Task: estimate the HISS result for HgW₈ [I4/mmm] (uniaxially strained by +3.6% along [001]).
Answer: density of states within about 0.2 eV of the Fermi level 0.529 states/eV per atom, energy relative to the unstrained cell 23.55 meV/atom and uniaxial stress, positive in tension 12.64 GPa

Task: estimate the LDA result for AuCuHfNi [Pmmm].
Answer: density of states within about 0.2 eV of the Fermi level 0.988 states/eV per atom and mean Fermi velocity 2.749 10⁵ m/s

Task: estimate the LDA result for Pt3Zn [Cmmm].
Answer: density of states within about 0.2 eV of the Fermi level 0.703 states/eV per atom and mean Fermi velocity 5.171 10⁵ m/s

Q: What does r2SCAN+rVV10 give for CuHfIr [Cmcm]?
A: The density of states within about 0.2 eV of the Fermi level is 0.543 states/eV per atom.